Within PET-OMAD-S (machine-learned potential), ZrNb2WN4 [P3m1] (remark: without LO-TO splitting) is found to have a top optical phonon of 648 cm⁻¹. Ra2ZrO4 [I4/mmm] was studied in PET-MAD-S 1.6 (machine-learned potential) (remark: without LO-TO splitting), where its top optical phonon equals 491 cm⁻¹. Zr2Ti3N5 [Immm] was studied in PET-OMat-S (machine-learned potential) (remark: without LO-TO splitting), where its top optical phonon equals 559 cm⁻¹. Within PBEsol, La4N2O [R-3m] (remark: without LO-TO splitting) is found to have a top optical phonon of 336 cm⁻¹. Ba2SnTe3 [P-3m1] was studied in PBEsol (remark: without LO-TO splitting), where its top optical phonon equals 126 cm⁻¹. Within PBEsol, HfZrBi [Pnma] (remark: without LO-TO splitting) is found to have a top optical phonon of 182 cm⁻¹. MnCoNi2 [I4/mmm] was studied in PBEsol (remark: without LO-TO splitting), where its top optical phonon equals 300 cm⁻¹. Within PBEsol, ScRhCuAl [F-43m] (remark: without LO-TO splitting) is found to have a top optical phonon of 291 cm⁻¹. Within PET-OMat-S (machine-learned potential), Sc2CoSiGe [C2/m] (remark: without LO-TO splitting) is found to have a top optical phonon of 401 cm⁻¹. Ta3Nb2W5 [P2/m] was studied in MACE-MPA-0 (machine-learned potential) (remark: without LO-TO splitting), where its top optical phonon equals 232 cm⁻¹. Within SevenNet-0 (machine-learned potential), Ca2RhN2 [I4/mmm] (remark: without LO-TO splitting) is found to have a top optical phonon of 638 cm⁻¹. CoNiCu2 [P3m1] was studied in PBEsol (remark: without LO-TO splitting), where its top optical phonon equals 294 cm⁻¹. SrRhSn [P4/nmm] was studied in PBEsol (remark: without LO-TO splitting), where its top optical phonon equals 195 cm⁻¹. Mn3Co [Fm-3m] was studied in MEAM (force field) (remark: without LO-TO splitting), where its top optical phonon equals 206 cm⁻¹. Zr2Ti2C3N [R-3m] was studied in PET-OMAD-S (machine-learned potential) (remark: without LO-TO splitting), where its top optical phonon equals 695 cm⁻¹. Co4Cu3 [R-3m] was studied in MEAM (force field) (remark: without LO-TO splitting), where its top optical phonon equals 259 cm⁻¹. Within PBEsol, Hg2ZnO3 [Cmc21] (remark: without LO-TO splitting) is found to have a top optical phonon of 508 cm⁻¹. Within PET-MAD-S 1.6 (machine-learned potential), Ag5Cu2 [I4/mmm] (remark: without LO-TO splitting) is found to have a top optical phonon of 205 cm⁻¹. Within PET-OMAD-S (machine-learned potential), MgPd6Zn5 [Cmmm] (remark: without LO-TO splitting) is found to have a top optical phonon of 295 cm⁻¹. Within SevenNet-l3i5 (machine-learned potential), Ag2ZnF5 [Cmcm] (remark: without LO-TO splitting) is found to have a top optical phonon of 395 cm⁻¹. YAu2Ga2 [P4/nmm] was studied in PBEsol (remark: without LO-TO splitting), where its top optical phonon equals 245 cm⁻¹. HfZrCS [R3m] was studied in PBEsol (remark: without LO-TO splitting), where its top optical phonon equals 592 cm⁻¹. Within PET-OMAD-S+D3(BJ) (machine-learned potential), TaMoReS6 [Cm] (remark: without LO-TO splitting) is found to have a top optical phonon of 432 cm⁻¹. Within PBEsol, Y2ScTe2 [P4/mbm] (remark: without LO-TO splitting) is found to have a top optical phonon of 205 cm⁻¹. Within PET-OMat-S (machine-learned potential), PtPd3Ag2 [P21/m] (remark: without LO-TO splitting) is found to have a top optical phonon of 193 cm⁻¹. HfNi2As2 [P-3m1] was studied in MACE-MPA-0 (machine-learned potential) (remark: without LO-TO splitting), where its top optical phonon equals 258 cm⁻¹. Within PBEsol, Na2AgCl3 [I4/mmm] (remark: without LO-TO splitting) is found to have a top optical phonon of 197 cm⁻¹. SrAgAl2Si [Imm2] was studied in PET-MAD-S 1.6 (machine-learned potential) (remark: without LO-TO splitting), where its top optical phonon equals 372 cm⁻¹. CrMn2Ni [P4/mmm] was studied in PBEsol (remark: doubtful; without LO-TO splitting), where its top optical phonon equals 292 cm⁻¹. BaLa3 [P4/mmm] was studied in PET-OMAD-S (machine-learned potential) (remark: doubtful: it relaxed to a cell whose proportions differ from the given one's by over 8%; without LO-TO splitting), where its top optical phonon equals 63 cm⁻¹. Within PBEsol, BiAsS3 [Pnma] (remark: without LO-TO splitting) is found to have a top optical phonon of 312 cm⁻¹. V3Mn2Co [P4/mmm] was studied in SevenNet-0 (machine-learned potential) (remark: without LO-TO splitting), where its top optical phonon equals 267 cm⁻¹.